Computed values

Crystal  Space group  Case  Functional  G0W0(r2SCAN+U) quasiparticle gap including SOC [eV]  Exchange splitting of the conduction band minimum from G0W0 on top of r2SCAN+U including spin-orbit coupling [eV]
VTiO4  I4_1md  start: r²SCAN+U  G0W0@r2SCAN+U with spin-orbit coupling  1.20  0.54